Al3As5Ga2(11-20) surface in No. 8, thickness t = 8.0 Å by LDA => ionisation energy 5.40 eV